| Compound | Space group | Method | Average electron effective mass [m₀] |
|---|---|---|---|
| Mo2WSTe5 | Cm | BEEF-vdW | 0.69 |
| YAlN2 | P3m1 | vdW-DF2 | 0.24 |